Simulation summary

FSSm [P4/nmm, #129], for T = 600 K
functional: r²SCAN
κ_ph: 2.7 W m-1 K-1
phonon thermal conductivity of the isotopically pure crystal: 2.7 W m-1 K-1
κ_L at 100 nm grain size: 2.2 W m-1 K-1
phonon thermal diffusivity: 1.1 mm²/s
C_V/V: 2.35 MJ/(m³ K)
heat-capacity-weighted anharmonic linewidth-to-frequency ratio in percent: 4.8

InSbSe [Cm, #8], for T = 600 K
functional: r2SCAN+rVV10
κ_ph: 1.4 W m-1 K-1
phonon thermal conductivity of the isotopically pure crystal: 1.4 W m-1 K-1
κ_L at 100 nm grain size: 1.0 W m-1 K-1
phonon thermal diffusivity: 0.97 mm²/s
C_V/V: 1.39 MJ/(m³ K)
heat-capacity-weighted anharmonic linewidth-to-frequency ratio in percent: 3.1

r-Al2Ti, for T = 600 K
functional: r²SCAN
remark: metallic, and in good metals electrons carry most of the heat; by r2SCAN, their part is 43 W/(m K) at 300 K; the lattice part leaves out scattering by electrons, so may be too high
lattice thermal conductivity (κ_l) along [100]: 11 W m-1 K-1
lattice contribution to the b-axis thermal conductivity: 11 W m-1 K-1
κ_L,c: 7.7 W m-1 K-1

CaK2Se4Th [P2/m, #10], for T = 600 K
functional: r2SCAN+rVV10
κ_ph: 1.3 W m-1 K-1
phonon thermal conductivity of the isotopically pure crystal: 1.3 W m-1 K-1
κ_L at 100 nm grain size: 1.1 W m-1 K-1
phonon thermal diffusivity: 0.98 mm²/s
C_V/V: 1.36 MJ/(m³ K)
heat-capacity-weighted anharmonic linewidth-to-frequency ratio in percent: 3.5

LaPO4 [P6222], at 600 K
functional: r²SCAN
κ_ph: 2.2 W m-1 K-1
phonon thermal conductivity of the isotopically pure crystal: 2.2 W m-1 K-1
κ_L at 100 nm grain size: 1.9 W m-1 K-1
phonon thermal diffusivity: 1.0 mm²/s
C_V/V: 2.22 MJ/(m³ K)
heat-capacity-weighted anharmonic linewidth-to-frequency ratio in percent: 3.7

γ-N4Sn3, for T = 600 K
functional: r²SCAN
κ_ph: 19 W m-1 K-1
phonon thermal conductivity of the isotopically pure crystal: 19 W m-1 K-1
κ_L at 100 nm grain size: 8.5 W m-1 K-1
phonon thermal diffusivity: 6.5 mm²/s
C_V/V: 2.88 MJ/(m³ K)
heat-capacity-weighted anharmonic linewidth-to-frequency ratio in percent: 1.6

PbRb2Se4Th [P2/m, #10], for T = 300 K
functional: r2SCAN+rVV10
κ_ph: 1.4 W m-1 K-1
phonon thermal conductivity of the isotopically pure crystal: 1.4 W m-1 K-1
κ_L at 100 nm grain size: 1.1 W m-1 K-1
phonon thermal diffusivity: 1.1 mm²/s
C_V/V: 1.23 MJ/(m³ K)
heat-capacity-weighted anharmonic linewidth-to-frequency ratio in percent: 2.8

Ca3Cr3N5 [P-1, #2], for T = 600 K
functional: r²SCAN
κ_ph: 1.8 W m-1 K-1
phonon thermal conductivity of the isotopically pure crystal: 1.8 W m-1 K-1
κ_L at 100 nm grain size: 1.6 W m-1 K-1
phonon thermal diffusivity: 0.62 mm²/s
C_V/V: 2.92 MJ/(m³ K)
heat-capacity-weighted anharmonic linewidth-to-frequency ratio in percent: 6.4

GaSiO3 [P-31m], at 600 K
functional: r²SCAN
κ_ph: 17 W m-1 K-1
phonon thermal conductivity of the isotopically pure crystal: 17 W m-1 K-1
κ_L at 100 nm grain size: 9.0 W m-1 K-1
phonon thermal diffusivity: 5.3 mm²/s
C_V/V: 3.18 MJ/(m³ K)
heat-capacity-weighted anharmonic linewidth-to-frequency ratio in percent: 1.8

SrZrSi2O7 [P21/c], at 600 K
functional: r²SCAN
lattice thermal conductivity (κ_l) along [100]: 2.1 W m-1 K-1
lattice contribution to the b-axis thermal conductivity: 1.7 W m-1 K-1
κ_L,c: 2.1 W m-1 K-1

LiNbO3-type LiOsO3 [R3c], at 300 K
functional: r²SCAN
κ_ph: 18 W m-1 K-1
phonon thermal conductivity of the isotopically pure crystal: 18 W m-1 K-1
κ_L at 100 nm grain size: 10 W m-1 K-1
phonon thermal diffusivity: 5.8 mm²/s
C_V/V: 3.14 MJ/(m³ K)
heat-capacity-weighted anharmonic linewidth-to-frequency ratio in percent: 1.4

BaAl4O7 [Pmn21], at 300 K
functional: r²SCAN
κ_ph: 2.5 W m-1 K-1
phonon thermal conductivity of the isotopically pure crystal: 2.6 W m-1 K-1
κ_L at 100 nm grain size: 2.4 W m-1 K-1
phonon thermal diffusivity: 1.2 mm²/s
C_V/V: 2.07 MJ/(m³ K)
heat-capacity-weighted anharmonic linewidth-to-frequency ratio in percent: 2.3